monoclinic AgAsF4O (P21/c) / r2SCAN meta-GGA / O 2p electron count per atom (filled states) 4.9 / VBM-referenced center of mass of the occupied O 2p partial DOS -3.79 eV / F 2p electron count per atom (filled states) 5.6 / VBM-referenced center of mass of the occupied F 2p partial DOS -4.59 eV
monoclinic Ba5Br6O4Si (C2/c) / r2SCAN+rVV10 / Ba 5p electron count per atom (filled states) 5.9 / VBM-referenced center of mass of the occupied Ba 5p partial DOS -10.80 eV / Si 3p electron count per atom (filled states) 0.9 / VBM-referenced center of mass of the occupied Si 3p partial DOS -3.06 eV / O 2p electron count per atom (filled states) 5.3 / VBM-referenced center of mass of the occupied O 2p partial DOS -1.51 eV
monoclinic Se4TiV2 (C2/m) / r2SCAN meta-GGA / Ti 3d electron count per atom (filled states) 2.7 / VBM-referenced center of mass of the occupied Ti 3d partial DOS -2.83 eV / V 3d electron count per atom (filled states) 3.8 / VBM-referenced center of mass of the occupied V 3d partial DOS -1.44 eV / Se 4p electron count per atom (filled states) 4.7 / VBM-referenced center of mass of the occupied Se 4p partial DOS -3.53 eV
Zr2NiIr (Amm2) / r2SCAN meta-GGA / Zr 4d electron count per atom (filled states) 3.0 / barycentre of the filled part of the Zr 4d band referenced to the Fermi energy -2.45 eV / Ni 3d electron count per atom (filled states) 8.8 / barycentre of the filled part of the Ni 3d band referenced to the Fermi energy -2.00 eV / Ir 5d electron count per atom (filled states) 8.0 / barycentre of the filled part of the Ir 5d band referenced to the Fermi energy -3.21 eV
tetragonal Ni9Ti2V (P4/mmm) / r2SCAN meta-GGA / Ti 3d electron count per atom (filled states) 3.0 / barycentre of the filled part of the Ti 3d band referenced to the Fermi energy -3.27 eV / V 3d electron count per atom (filled states) 3.9 / barycentre of the filled part of the V 3d band referenced to the Fermi energy -2.71 eV / Ni 3d electron count per atom (filled states) 8.8 / barycentre of the filled part of the Ni 3d band referenced to the Fermi energy -2.58 eV
MgTiCu4In2 (P4/mmm) / r2SCAN meta-GGA / In 5p electron count per atom (filled states) 3.1 / barycentre of the filled part of the In 5p band referenced to the Fermi energy -3.34 eV
La8Ir3AsTe4 (R-3m) / r2SCAN+rVV10 / La 5d electron count per atom (filled states) 2.0 / barycentre of the filled part of the La 5d band referenced to the Fermi energy -2.84 eV / La 4f electron count per atom (filled states) 0.2 / barycentre of the filled part of the La 4f band referenced to the Fermi energy -2.26 eV / Ir 5d electron count per atom (filled states) 8.1 / barycentre of the filled part of the Ir 5d band referenced to the Fermi energy -2.56 eV
Ti4ZnGaC2 (P-6m2) / r2SCAN meta-GGA / Ga 4p electron count per atom (filled states) 2.3 / barycentre of the filled part of the Ga 4p band referenced to the Fermi energy -2.46 eV / C 2p electron count per atom (filled states) 3.4 / barycentre of the filled part of the C 2p band referenced to the Fermi energy -3.40 eV